amorphous SiO2 film surface with an areal OH density of 4.1/nm², reaction O-[C3H9Si]* + GaCl3 → O-GaCl2* + [C3H9Si]Cl at a full inhibitor layer of (dimethylamino)trimethylsilane (bound by SiMe3(NMe2) + H* → SiC3H9* + C2H7N; 2.8 per nm²), less one molecule per cell,, 1.45 nm² cell, gas at 10 Pa
functional: transition-state theory on optB88-vdW//r2SCAN+rVV10
remark: not checked against measurements; one patch of a glass that a learned potential made; the slab has a lower form; with estimated vibrations
log10(k/s⁻¹) from the adsorbed state at 250 °C: -1.9

W (110), bare, reaction [C4H9S]* + LaCp3 → C5H5* + [C4H9S]La(C5H5)2 (LaCp3 = tris(cyclopentadienyl)lanthanum) at a full inhibitor layer of butanethiol (bound by BuSH → C4H9S* + ½ H2; 6.1 per nm²), less one molecule per cell,, 1.48 nm² cell, gas at 10 Pa
functional: transition-state theory on rev-vdW-DF2//r2SCAN+rVV10
remark: not checked against measurements; from a constrained structure, not a true saddle; the reference layer relaxed to a lower form; with estimated vibrations
log10(k/s⁻¹) from the adsorbed state at 250 °C: -33.8

Ru (0001), bare, reaction Ru(tmm)(CO)3 → C7H5O3Ru* + H* (by C-H scission; Ru(tmm)(CO)3 = tricarbonyl(trimethylenemethane)ruthenium) at a full inhibitor layer of (dimethylamino)dimethyl(octyl)silane (bound by SiMe2(nOct)(NMe2) → SiC12H28N* + ½ H2; 1.9 per nm²), 1.57 nm² cell, gas at 10 Pa
functional: transition-state theory on optB88-vdW//r2SCAN+rVV10
remark: not checked against measurements; an unconfirmed saddle; with estimated vibrations
log10(k/s⁻¹) from the adsorbed state at 250 °C: 3.6

clean (100)-oriented TiN surface, reaction RuCpEt(CO)2 → Ru(C5H5)(CO)2* + Et* (RuCpEt(CO)2 = dicarbonyl(cyclopentadienyl)(ethyl)ruthenium) at a full inhibitor layer of aniline (bound by aniline → C6H6N* + ½ H2; 4.5 per nm²), 1.78 nm² cell, gas at 10 Pa
functional: transition-state theory on optB88-vdW//r2SCAN+rVV10
remark: not checked against measurements; from a constrained structure, not a true saddle; the inhibitors move aside, over an unknown barrier; with estimated vibrations
log10(k/s⁻¹) from the adsorbed state at 250 °C: -28.5

amorphous HfO2 film surface with an areal OH density of 6.7/nm², reaction O-H* + Hf(NMe2)4 → O-Hf(NMe2)3* + HNMe2 (Hf(NMe2)4 = tetrakis(dimethylamido)hafnium) at a full inhibitor layer of octylphosphonic acid (bound by OctPO3H2 + OH* → PC8H17O3* + H* + H2O; 5.0 per nm²), less one molecule per cell,, 1.19 nm² cell, gas at 10 Pa
functional: transition-state theory on HSE06-D3(BJ)//r2SCAN+rVV10
remark: not checked against measurements; from a constrained structure, not a true saddle; one patch of a glass that a learned potential made; the reference layer relaxed to a lower form; with estimated vibrations
log10(k/s⁻¹) from the adsorbed state at 250 °C: -44.8

Mo (110), bare, reaction Ta(NtBu)(NMe2)3 → Ta(NtBu)(NMe2)2* + NMe2* (Ta(NtBu)(NMe2)3 = (tert-butylimido)tris(dimethylamido)tantalum) at a full inhibitor layer of butanethiol (bound by BuSH → C4H9S* + ½ H2; 5.9 per nm²), 1.54 nm² cell, gas at 10 Pa
functional: transition-state theory on optB88-vdW//r2SCAN+rVV10
remark: not checked against measurements; from a constrained structure, not a true saddle; with estimated vibrations
log10(k/s⁻¹) from the adsorbed state at 250 °C: -69.4

Cu (111), bare, reaction [C4H10O3P]* + Ru(tmm)(CO)3 → [C4H10O3P]Ru(tmm)(CO)2* + CO (Ru(tmm)(CO)3 = tricarbonyl(trimethylenemethane)ruthenium) at a full inhibitor layer of butylphosphonic acid (bound by BuPO3H2 → PC4H10O3* + ½ H2; 5.4 per nm²), 1.48 nm² cell, gas at 10 Pa
functional: transition-state theory on optB88-vdW//r2SCAN+rVV10
remark: not checked against measurements; from a constrained structure, not a true saddle; with estimated vibrations
log10(k/s⁻¹) from the adsorbed state at 250 °C: -40.0

amorphous MoO3, OH coverage 4.1 nm⁻² (native MoOx model), reaction O-H* + Hf(MeCp)2Me2 → O-Hf(MeCp)Me2* + MeCpH (Hf(MeCp)2Me2 = dimethylbis(methylcyclopentadienyl)hafnium), 1.46 nm² cell, gas at 10 Pa
functional: transition-state theory on rev-vdW-DF2//r2SCAN+rVV10
remark: this method missed its lab check on sticking probabilities; an upper limit; from a constrained structure, not a true saddle; one patch of a glass that a learned potential made; with estimated vibrations
log10(k/s⁻¹) from the adsorbed state at 250 °C: 4.0